Computed values

crystal & space group & system & functional & ΔV/V0 [%] \\
\hline
NiAs-type BeTe & P63/mmc & at 20 GPa & r²SCAN & -17.73 \\
VNbLaSi2C & P4/mmm & P = 15 GPa & PBEsol & -7.859 \\
NiPt4Ti5Ge5 & R3m & P = 3 GPa & r²SCAN & -1.733 \\
MoHfSnS6 & P3m1 & P = 6 GPa & r2SCAN+rVV10 & -10.57 \\
Cu2MgF12 & P-4m2 & P = 2 GPa & r2SCAN+D3(BJ) & -4.959 \\
Ge3Te4 & R-3m & P = 4 GPa & r2SCAN+rVV10 & -7.904 \\
SnZn3Cu12 & P4/mmm & P = 8 GPa & r²SCAN & -4.855 \\
4H-SnS2 & P63mc & P = 2 GPa & r2SCAN+D3(BJ) & -5.513 \\
Cu2CeSi2 & I4/mmm & P = 4 GPa & r²SCAN & -2.978 \\
MnCoZn2 & I4/mmm & at 6 GPa & PBEsol & -3.766 \\
TaS2 & R-3m & P = 1 GPa & r2SCAN+D3(BJ) & -2.198 \\
Ta4Re & I4/m & at 15 GPa & r²SCAN & -5.579 \\
Pb2RuTaO6 & P4/mmm & at 15 GPa & r²SCAN & -6.419 \\
Ta2Y3N5O2 & I4/mmm & P = 5 GPa & HSE06 & -2.131 \\
MoTiCSi & R3m & at 3 GPa & r²SCAN & -1.585 \\
W2MoSe3Te3 & P3m1 & P = 3 GPa & r2SCAN+rVV10 & -5.937 \\
Mo3Co3Cu & R3m & at 12 GPa & PBEsol & -4.638 \\
BiSnCu & R-3m & P = 6 GPa & r²SCAN & -7.938 \\
InGa7Se5S3 & P3m1 & at 4.5 GPa & HSE06+D3 & -10.98 \\
NbS2 & P-6m2 & P = 3 GPa & r2SCAN+D3(BJ) & -6.070 \\
NaNCO & R3m & P = 12 GPa & PBEsol & -22.97 \\
CaPdO3 & P63/mmc & at 12 GPa & HSE06 & -9.082 \\
TiS & P-6m2 & at 8 GPa & r²SCAN & -4.780 \\
Al3Ru2 & I4/mmm & P = 7.5 GPa & r²SCAN & -3.486 \\
Ru3V2Y & P4/mmm & P = 12 GPa & r²SCAN & -5.465 \\
ZnIrCa2C & P4/mmm & P = 20 GPa & r²SCAN & -17.39 \\
ordered Ba0.5Sr0.5Co2P4 & P4/mmm & P = 12 GPa & r²SCAN & -7.968 \\
Mg3PN3 & P63/mmc & P = 3 GPa & r²SCAN & -2.656 \\
PbCd4Te5 & R-3m & P = 4.5 GPa & r²SCAN & -7.175 \\
ordered Sn2CTe0.5Se0.5 & P-6m2 & P = 9 GPa & r²SCAN & -8.505 \\
Sn8AuPt3 & R-3 & P = 4.5 GPa & r²SCAN & -4.322 \\
IrCo5Ni4 & P3m1 & at 2.5 GPa & PBEsol & -0.985 \\